DFT results

AlN, (V(N)–Sc(Al)) defect complex, charge -2, spin 1/2, about C1 symmetry, nucleus: Al with 3 N at 1.93 to 1.96 Å, 2.77 Å from the atom with the most spin / DD-PBE0 on HSE06 geometries (remark: the isotropic part lacks core polarization) / a_iso(²⁷Al) -23.3 MHz / ²⁷Al dipolar hyperfine coupling b (A∥ = a_iso + 2b) 5.65 MHz